Simulation summary

Q: What does a dielectric-dependent hybrid with spin–orbit coupling give for the KNbO3/LaY0.5Sc0.5O3 heterojunction, coherently strained to (001)-oriented LaScO3 (remark: this method failed a lab check: barrier for electrons)?
A: The ΔEc (LaY0.5Sc0.5O3 relative to KNbO3) is 3.535 eV.

Q: What does HSE06 with spin–orbit coupling give for Al0.375Ga0.625P/Al0.125Ga0.875P on In0.0625Al0.9375P(001)?
A: The ΔEc (Al0.125Ga0.875P relative to Al0.375Ga0.625P) is 0.116 eV, the ΔEv (Al0.375Ga0.625P relative to Al0.125Ga0.875P) is -0.155 eV, the calculated band gap Eg of Al0.375Ga0.625P is 2.146 eV and the calculated band gap Eg of Al0.125Ga0.875P is 2.107 eV.

Q: What does HSE06 with spin–orbit coupling give for the In0.125Al0.125Ga0.75As0.375P0.625/Ge heterojunction, coherently strained to (110)-oriented GaAs (remark: this method failed a lab check: barrier for electrons)?
A: The ΔEc (Ge relative to In0.125Al0.125Ga0.75As0.375P0.625) is -0.233 eV.

Task: estimate the a dielectric-dependent hybrid with spin–orbit coupling result for the β-In0.5Al1.5O3/β-Ga2O3 heterojunction, coherently strained to (−201)-oriented β-In0.5Al1.5O3.
Answer: ΔEc (β-Ga2O3 relative to β-In0.5Al1.5O3) -1.014 eV, calculated band gap Eg of β-In0.5Al1.5O3 6.111 eV and calculated band gap Eg of β-Ga2O3 5.026 eV

Q: What does HSE06 with spin–orbit coupling give for Al0.125Ga0.875P/In0.125Ga0.875P on Al0.125Ga0.875P(001)?
A: The ΔEc (In0.125Ga0.875P relative to Al0.125Ga0.875P) is 0.020 eV, the ΔEv (Al0.125Ga0.875P relative to In0.125Ga0.875P) is -0.144 eV, the calculated band gap Eg of Al0.125Ga0.875P is 2.239 eV and the calculated band gap Eg of In0.125Ga0.875P is 2.114 eV.

Q: What does HSE06 with spin–orbit coupling give for the ZnTe0.4375Se0.5625/Mg0.8125Zn0.1875Se heterojunction, coherently strained to (001)-oriented InP?
A: The ΔEc (Mg0.8125Zn0.1875Se relative to ZnTe0.4375Se0.5625) is 0.093 eV, the ΔEv (ZnTe0.4375Se0.5625 relative to Mg0.8125Zn0.1875Se) is 1.242 eV, the calculated band gap Eg of ZnTe0.4375Se0.5625 is 1.885 eV and the calculated band gap Eg of Mg0.8125Zn0.1875Se is 3.220 eV.

Task: estimate the HSE06 with spin–orbit coupling result for Zn0.5625Cd0.4375S0.125Se0.875/Zn0.875Mg0.125S0.3125Te0.6875 on InP(001).
Answer: ΔEc (Zn0.875Mg0.125S0.3125Te0.6875 relative to Zn0.5625Cd0.4375S0.125Se0.875) 0.649 eV, ΔEv (Zn0.5625Cd0.4375S0.125Se0.875 relative to Zn0.875Mg0.125S0.3125Te0.6875) -0.629 eV, calculated band gap Eg of Zn0.5625Cd0.4375S0.125Se0.875 1.812 eV and calculated band gap Eg of Zn0.875Mg0.125S0.3125Te0.6875 1.832 eV

Task: estimate the a dielectric-dependent hybrid with spin–orbit coupling result for the PbHfO3/LaY0.75Sc0.25O3 heterojunction, coherently strained to (001)-oriented PbHfO3 (remark: this method failed a lab check: barrier for electrons).
Answer: ΔEc (LaY0.75Sc0.25O3 relative to PbHfO3) 2.514 eV